Computed values

4H-SiC, Al-on-Si substitution next to a Be-on-Si substitution (AlSi–BeSi), 4H polytype, charge 0, spin 1/2, on the hexagonal site of Si and the quasi-cubic site of Si, about Cs symmetry, nucleus: C with 3 Si at 1.86 to 1.87 Å and 1 Be at 2.10 Å, with the most spin, mean of 2 alike by hybrid DFT (HSE06) (remark: the ground state is unsure; may be spin-contaminated) → smallest-magnitude principal value of the ¹³C hyperfine tensor 9.34 MHz, intermediate-magnitude principal value of the ¹³C hyperfine tensor 12.6 MHz, A(¹³C) principal value (largest in magnitude) 123 MHz, core-polarization correction to the ¹³C Fermi-contact hyperfine coupling -44.0 MHz